SrAu<sub>2</sub>Bi<sub>2</sub> [I4/mmm, tetragonal]
functional: r2SCAN+rVV10
ΔE<sub>f</sub>: -0.45 eV atom⁻¹

InGa<sub>3</sub>O<sub>6</sub> [Cm, monoclinic]
functional: DFT (r2SCAN)
electron DOS mass m<sub>de</sub>: 0.25 m0
effective DOS N<sub>c</sub> (T = 300 K): 3.2e+18 per cm³
energy separation to the next conduction band: 3.76 eV
m<sub>h</sub>*: 1.9 m0
hole density-of-states effective mass: 7.2 m0
hole effective density of states (Nv) at 300 K: 4.8e+20 per cm³